1. Sn5MgCa2 (space group Pbam): r²SCAN electrons per atom (filled shells, Sn 5s) 1.7, band centre from the Fermi level (filled shells, Sn 5s) -6.93 eV, electrons per atom (filled shells, Sn 5p) 3.0, band centre from the Fermi level (filled shells, Sn 5p) -2.57 eV
2. PbTh (space group I4_1/amd): r²SCAN electrons per atom (filled shells, Pb 6p) 2.6, band centre from the Fermi level (filled shells, Pb 6p) -2.30 eV
3. Rh2YSb2 (space group P4/nmm): r²SCAN electrons per atom (filled shells, Y 4d) 2.0, band centre from the Fermi level (filled shells, Y 4d) -2.39 eV, electrons per atom (filled shells, Rh 4d) 8.5, band centre from the Fermi level (filled shells, Rh 4d) -2.86 eV, electrons per atom (filled shells, Sb 5s) 1.5, band centre from the Fermi level (filled shells, Sb 5s) -10.44 eV
4. La6AuIn (space group I4/mmm): r²SCAN electrons per atom (filled shells, In 5s) 1.1, band centre from the Fermi level (filled shells, In 5s) -5.57 eV, electrons per atom (filled shells, In 5p) 2.0, band centre from the Fermi level (filled shells, In 5p) -1.49 eV